GaAl3SbAs3 (Amm2)
functional: r2SCAN+D3(BJ)
remark: doubtful: it includes the strain energy of another functional's geometry
alloy formation enthalpy from the Amm2 parent compounds GaAl3As4 and GaAl3Sb4: 44.23 meV atom⁻¹